When AlB3As4 [Imm2, #44] is calculated with vdW-DF-cx (remark: doubtful), the density of states within about 0.2 eV of the Fermi level is 0.059 states/eV per atom. We ran DFT (PBE) on BaZrPI [R3m] (-2.4% biaxial strain in the (10-10) plane, other dimensions held) and found that its computed band gap is 0.00 eV. We ran MACE-MPA-0 (machine-learned potential) on 9R-BaGeO3 and found that its formation energy is -2.31 eV per atom. When MgSnO2 [P4mm] (on the lattice of CdSnO2) is calculated with PBE+D3(BJ), the electron effective mass is 0.52 electron masses. We ran DFT-LDA on Ta3NbO10 [Pm] (+1.6% biaxial strain in the (001) plane, other dimensions held) and found that its electron effective mass is 0.62 electron masses. Experiment gives AlN (P63mc) a band gap of 6.02 eV. When rock salt AlN is calculated with r2SCAN meta-GGA, the computed band gap is 5.56 eV. When intermetallic TiTaRu2 [P4/mmm, #123] (2 GPa) is calculated with DFT (PBE), the volume is 15.1 Å³ per atom. As measured, Ag (Fm-3m) has a transverse speed of sound of 1.61 km/s (isotropic) and a Debye temperature of 214 K (from elastic constants). As measured, Ag (fcc, Fm-3m) has a longitudinal speed of sound of 3640 m/s, or 3.64 km/s (293 K). When hcp Ag (initially HCP) is calculated with DFT (PBE), the longitudinal speed of sound in a polycrystal is 3.580 km/s, the transverse speed of sound in a polycrystal is 1.675 km/s and the elastic Debye temperature is 214.9 K. We ran DFT (PBE) on CdMg2Sn [F-43m] (remark: doubtful) and found that its density of states within about 0.2 eV of the Fermi level is 0.421 states/eV per atom. When 2D layered Cs3Sb2I9 ((0001) plane strained biaxially by +2.4%) is calculated with HSE06@PBE, the computed smallest direct gap is 2.031 eV. In experiments on MoS2 (P63/mmc), the electron mass is 0.85 m_e (approximate, electron-doped surface layer, density of order 1e13 cm-2, ARPES). When 3R-MoS2 (+2.4% strain applied along the [11-20] axis) is calculated with r²SCAN+rVV10 (remark: doubtful), the electron effective mass is 0.63 electron masses. We ran rVV10 on ScZr3Si4 [Imm2] and found that its computed band gap is 0.00 eV.